{"compound": "Al₂Cu₂Pt", "space_group": "R3m", "method": "EAM (force field)", "remark": "doubtful: it relaxed to a cell whose proportions differ from the given one's by over 8%", "bulk modulus [GPa]": 119}
{"compound": "simple cubic Bi", "method": "LDA", "bulk modulus [GPa]": 55, "experiment": "Bi (R-3m): bulk modulus = 31.5 GPa (298 K, isothermal)"}
{"compound": "hexagonal diamond Si", "space_group": "P63/mmc", "method": "PET-OMat-S (machine-learned potential)", "bulk modulus [GPa]": 92, "experiment": "Si (Fd-3m): bulk modulus = 98.8 GPa (300 K)"}
{"compound": "GaInS₂", "space_group": "P4/mmm", "method": "PBE", "bulk modulus [GPa]": 61}
{"compound": "InScN₂", "space_group": "P3m1", "method": "PET-MAD-S 1.6 (machine-learned potential)", "bulk modulus [GPa]": 196}
{"compound": "S", "space_group": "P3121", "method": "PBE+D3(BJ)", "bulk modulus [GPa]": 16, "experiment": "S (orthorhombic, Fddd): bulk modulus = 7.7 GPa"}
{"compound": "AlGaInAs₃", "space_group": "P3m1", "method": "PBEsol", "bulk modulus [GPa]": 65}
{"compound": "rock-salt HfN", "method": "LDA", "bulk modulus [GPa]": 309, "experiment": "bulk modulus = 306 GPa (rock salt)"}